DFT results

* Co8 Zn1 (No. 139), (100) facet, top layer half a layer of Co2Zn, then 3 Co: r²SCAN surface energy 2.5 J/m²
* Ag2VF6 (P42/mnm), (101) surface, ending in Ag over F: r²SCAN+U surface energy 0.2 J/m²
* Au4 Ce1 Si2 (No. 65), (110) facet, top layer half a layer of Ce, then Au: r²SCAN surface energy 1.1 J/m²
* Sc4GeAs2Se (P2/m), (001) surface, ending in half a plane of AsSe over 2 Sc: r²SCAN surface energy 1.5 J/m²
* Heusler Cu2MnIn, (110) facet, top layer Cu2MnIn, then Cu2MnIn: r²SCAN surface energy 1.2 J/m²
* ScNiGa2 (Cmcm), (001) surface, ending in Ga over ScNi: r²SCAN surface energy 1.9 J/m²
* Ba2 O5 W1 (No. 62), (001) facet, top layer Ba, then O: r²SCAN surface energy 0.5 J/m²
* B4 Os4 Pr1 (No. 86), (100) facet, top layer B, then B and Os: r²SCAN surface energy 2.5 J/m²
* Ag1 Cu1 Te3 Zr1 (No. 12), (40-1) facet, top layer Te, then Cu and Te: r²SCAN+rVV10 surface energy 0.3 J/m²
* ScTaRu2 (P4/mmm), (101) surface, ending in half a plane of Sc over Ru: r²SCAN surface energy 2.8 J/m²
* HIO3 (P212121), (001) surface, ending in O over O: r²SCAN+rVV10 surface energy 0.5 J/m²
* Cr2 Cu1 Ni1 O8 (No. 12), (112) facet, top layer O, then 2 O, O and Cr: r²SCAN+U surface energy 0.5 J/m²